Rb2TcCl2F4 (space group C2/m) was studied in r²SCAN, where its ΔE<sub>f</sub> equals -2.4 eV/atom.

Within r2SCAN+rVV10, BiAuTe<sub>2</sub> (space group R-3m) is found to have a ΔE<sub>f</sub> of -0.1 eV/atom.

C<sub>12</sub>H<sub>20</sub>OS<sub>4</sub> (space group P-1) was studied in r2SCAN+rVV10, where its ΔE<sub>f</sub> equals -0.1 eV/atom.

Na<sub>4</sub>BiSc<sub>3</sub>S<sub>8</sub> (space group R-3m) was studied in r²SCAN, where its ΔE<sub>f</sub> equals -1.7 eV/atom.

Within r²SCAN, BaNiAu11 (space group C2/m) is found to have a ΔE<sub>f</sub> of -0.2 eV/atom.

SrHg<sub>4</sub>F<sub>12</sub> (space group Im-3) was studied in r²SCAN, where its ΔE<sub>f</sub> equals -1.9 eV/atom.

CoMnV<sub>4</sub>O<sub>12</sub> (space group P1) was studied in r2SCAN+U, where its ΔE<sub>f</sub> equals -2.2 eV/atom.

Within r²SCAN, Hf<sub>4</sub>Rh<sub>12</sub>P (space group Im-3m) is found to have a ΔE<sub>f</sub> of -0.8 eV/atom.

LiVPO4 (space group Cmcm) was studied in r2SCAN+U, where its ΔE<sub>f</sub> equals -2.6 eV/atom.

Within r²SCAN, Ti<sub>3</sub>CrB<sub>4</sub> (space group Pmmm) is found to have a ΔE<sub>f</sub> of -0.8 eV/atom.

Within r²SCAN, Sc<sub>2</sub>Co<sub>2</sub>Ga<sub>3</sub> (space group C2/m) is found to have a ΔE<sub>f</sub> of -0.5 eV/atom.

CuMgMn<sub>4</sub>O<sub>8</sub> (space group P1) was studied in r2SCAN+U, where its ΔE<sub>f</sub> equals -2.0 eV/atom.

LaCe<sub>3</sub>Se<sub>4</sub> (space group Cmmm) was studied in r2SCAN+rVV10, where its ΔE<sub>f</sub> equals -2.2 eV/atom.

Within r²SCAN, Na2CaZnAs2 (space group Pmc21) is found to have a ΔE<sub>f</sub> of -0.8 eV/atom.

LaPdPt<sub>3</sub>B (space group P6/mmm) was studied in r²SCAN, where its ΔE<sub>f</sub> equals -0.9 eV/atom.

In the lab, Ca3N2 (Ia-3) shows a formation enthalpy of -439.6 kJ/mol (298 K). Ca<sub>3</sub>N<sub>2</sub> (calcium nitride) (space group Pbcn) was studied in r²SCAN, where its ΔE<sub>f</sub> equals -0.9 eV/atom.

Within r²SCAN, LiTi2(AsO4)3 (space group R-3c) is found to have a ΔE<sub>f</sub> of -2.1 eV/atom.

Within r²SCAN, Na<sub>3</sub>Sr<sub>2</sub>TaS<sub>6</sub> (space group C2/m) is found to have a ΔE<sub>f</sub> of -1.7 eV/atom.

Within r²SCAN, MoPdAu (space group I4mm) is found to have a ΔE<sub>f</sub> of 0.0 eV/atom.

C<sub>10</sub>H<sub>5</sub>ClO<sub>3</sub> (space group P-1) was studied in r2SCAN+rVV10, where its ΔE<sub>f</sub> equals -0.2 eV/atom.

Within r²SCAN, Ag4AuAl (space group Cmmm) is found to have a ΔE<sub>f</sub> of -0.1 eV/atom.

Within r2SCAN+rVV10, SnSiO<sub>3</sub> (space group R-3) is found to have a ΔE<sub>f</sub> of -2.4 eV/atom.

Within r²SCAN, Ca4Ni4Ge3 (space group Cmcm) is found to have a ΔE<sub>f</sub> of -0.5 eV/atom.

Within r²SCAN, Co<sub>3</sub>Al<sub>2</sub>Si<sub>3</sub> (space group P-1) is found to have a ΔE<sub>f</sub> of -0.4 eV/atom.

Cu<sub>3</sub>GeO<sub>4</sub> (space group I-42m) was studied in r2SCAN+U, where its ΔE<sub>f</sub> equals -1.0 eV/atom.

BaZn<sub>2</sub>AlGe (space group I4mm) was studied in r²SCAN, where its ΔE<sub>f</sub> equals -0.4 eV/atom.

Ni<sub>5</sub>MnSe<sub>8</sub> (space group F-43m) was studied in r²SCAN, where its ΔE<sub>f</sub> equals -0.4 eV/atom.

Sc<sub>2</sub>Co<sub>3</sub>Ge<sub>4</sub> (space group Cmce) was studied in r²SCAN, where its ΔE<sub>f</sub> equals -0.5 eV/atom.

VMn<sub>4</sub>Ga<sub>3</sub> (space group P4/mmm) was studied in r²SCAN, where its ΔE<sub>f</sub> equals -0.2 eV/atom.

ZrSnGe<sub>2</sub>O<sub>7</sub> (space group C2) was studied in r²SCAN, where its ΔE<sub>f</sub> equals -2.2 eV/atom.

Within r²SCAN, TaNbGe4 (space group C2/m) is found to have a ΔE<sub>f</sub> of -0.2 eV/atom.

Within r2SCAN+rVV10, C<sub>22</sub>H<sub>18</sub>O<sub>8</sub> (space group P-1) is found to have a ΔE<sub>f</sub> of -0.4 eV/atom.